Computed values

Ca5Mg4In4 (I4/m, no. 87) | r2SCAN | shear modulus G: 13.9 GPa | E: 36.9 GPa | Poisson's ratio ν: 0.33 | ρ_calc: 3.37 g/cm3 | bulk modulus of elasticity: 35.7 GPa | universal anisotropy index (5G_V/GR + KV/KR − 6): 4.1